First-principles data

PBE predicts that monoclinic Ta2TiFeO8 (P2) has a heat of formation of -2.55 eV/atom.
PBEsol+DMFT at 600 K, paramagnetic predicts that monoclinic MnMgCl4 (P2/m) (double counting: following, kelvin: 600) has a paramagnetic bandgap E_g calculated with DMFT of 5.0 eV, a max. long-lived local moment m_z (DMFT, PM phase) of 4.9 μ_B and a largest equal-time local moment ⟨m_z²⟩^(1/2) from dynamical mean-field theory (DMFT) of 4.88 μ_B.
HSE06 predicts that monoclinic B2O2NH (Cc) has a heat of formation of -1.70 eV/atom.
HSE06 predicts that orthorhombic PbCs2O3 (Cmcm) has a calculated E_g (direct) of 2.90 eV.